Formula  Method  Remark  Result
an O vacancy in amorphous In-Sn-Zn oxide (In:Sn:Zn = 1:1:1)  HSE  a learned potential made the glass; not checked against measurements  σ of the lowest one-hop vacancy barrier over sites, charge +2 0.32 eV
an O vacancy in amorphous In-Si oxide (In:Si = 14:1)  r²SCAN  a learned potential made the glass; not checked against measurements  σ of the lowest one-hop vacancy barrier over sites, charge +2 0.38 eV
interstitial H in amorphous In-Sb oxide (In:Sb = 5:1)  r²SCAN  a learned potential made the glass; not checked against measurements; in r2SCAN it would probably ionise first at some sites  SD over sites of the lowest one-hop barrier, H moving among the metal atoms, q = -1 0.10 eV
interstitial H in amorphous In-Hf oxide (In:Hf = 5:1)  DD-PBE0  a learned potential made the glass; not checked against measurements; in r2SCAN it would probably ionise first at some sites  SD over sites of the lowest one-hop barrier, H moving among the metal atoms, q = -1 0.36 eV
H at an interstitial site in amorphous In-Sn-Zn oxide (In:Sn:Zn = 3:1:2 at. ratio)  HSE  a learned potential made the glass; not checked against measurements; only 6 of 18 sites gave a value; in r2SCAN it would probably ionise first at some sites; a larger cell would probably lower r2SCAN's barrier at most sites  SD over sites of the lowest one-hop barrier from H on a metal to a hydroxyl, charge state -1 0.33 eV
O at an interstitial site in amorphous In-Ga-Zn oxide (In:Ga:Zn = 2:1:3 at. ratio)  HISS  a learned potential made the glass; not checked against measurements; it may sooner change its charge at some sites; a lower hop is often missed; the sites that gave a value needn't be typical  standard deviation over sites of the lowest single-hop barrier (charge -2, the spare oxide ion moves on) 0.53 eV
one Cl atom replacing one O atom in a-InGaZnO4 cooled at a rate of 3 K ps⁻¹  HSE  a learned potential made the glass; not checked against measurements; a lower hop is often missed; one hop doesn't show how mobile it is; the sites that gave a value needn't be typical  σ(Em,min) over sites, Cl single hop, q = +1 0.83 eV
interstitial H in amorphous In-Ga-Sn oxide (In:Ga:Sn = 1:1:1)  DD-PBE0  a learned potential made the glass; not checked against measurements  site-to-site spread (SD) of the lowest single-hop O–O proton transfer barrier, q = +1 0.33 eV